[r2SCAN with semicore states] amorphous InGaZnO4 of low density (4.75 g/cm³), O atom (bonded to 3 In at 2.02 to 2.11 Å), defect-free, quenched sample 3 (remark: such values missed their lab check; a learned potential made the glass): ¹⁷O C_Q = 3.71 MHz